Calculated properties

| Formula | Symmetry | System | Theory | Remark | Result |
|---|---|---|---|---|---|
| MoN | P63/mmc | S substituting for N, 1 in 16 | DFT-PBEsol | - | density of states within about 0.4 eV of the Fermi level 0.438 states/eV per atom |
| CaSrSTe | R3m, no. 160 | (11-20)-oriented surface, 4.4 Å thin film | DFT-PBE | - | mean distance to the nearest neighbour 2.790 Å; distance between the film's outermost nuclei 2.925 Å; shortest distance between two atoms 2.652 Å |
| In₄Sc₂O₉ | Cm, no. 8 | - | DFT-PBE | doubtful: it includes the strain energy of another functional's geometry | energy of mixing from In2O3 and Sc2O3 in the C2/m structure 21.00 meV/atom |
| SnGeO₄ | I4₁md, no. 109 | (110)-oriented surface, 4.7 Å thin film | DFT-PBE | - | electron affinity 6.15 eV |